DFT results

the aqueous cleavage of the Ti-O bond of TiF3-OTi(OH)3 (a cluster model of TiO2) by water, 3 further explicit waters, in pure water, hydrolysis by LC-ωPBE-D3(BJ)/SMD//B3LYP-D4 (remark: this method missed its lab check; the change with temperature is unreliable; the metal has fewer neighbors than in many solids, so may react far more easily than its film; the metal may hold too few waters; ωB97M-V's barriers on metals are below measured ones; forms with a further bridge, which can be much lower, were left out) => log10 of the reaction rate per bond in 1/s from the Eyring equation for pure water at 80 °C 4.9, log10 of the reaction rate per bond in 1/s from the Eyring equation for pure water at 160 °C 6.2
the aqueous cleavage of the Ge-F bond of [GeF5-F]²⁻ by water, 3 further explicit waters, in pure water, dissociative path by r2SCAN-D4/SMD//B3LYP-D4 (remark: this method missed its lab check; the change with temperature is unreliable; continuum solvation is poor at so high a charge) => log10 of the reaction rate per bond in 1/s from the Eyring equation for pure water at 80 °C -0.9, log10 of the reaction rate per bond in 1/s from the Eyring equation for pure water at 160 °C 0.3
the aqueous cleavage of the Ge-N bond of Ge(OH)3-NH2 (a cluster model of the oxidised surface of a nitride of Ge) by water, 3 further explicit waters, in pure water, associative path by ωB97M-V/C-PCM//B3LYP-D4 (remark: this method missed its lab check; the change with temperature is unreliable) => log10 of the reaction rate per bond in 1/s from the Eyring equation for pure water at 80 °C 5.1, log10 of the reaction rate per bond in 1/s from the Eyring equation for pure water at 160 °C 4.8
the aqueous cleavage of the Ge-O bond of Ge(OH)3-OGe(OH)3 (a cluster model of GeO2) by H2PO4⁻, 3 further explicit waters, etchant at 1 mol/L, associative path by ωB97M-V/C-PCM//B3LYP-D4 (remark: this method missed its lab check; the change with temperature is unreliable) => base-10 logarithm of the per-bond Eyring rate in s⁻¹ at 80 °C and an etchant concentration of 1 mol L⁻¹ 6.1, base-10 logarithm of the per-bond Eyring rate in s⁻¹ at 160 °C and an etchant concentration of 1 mol L⁻¹ 7.3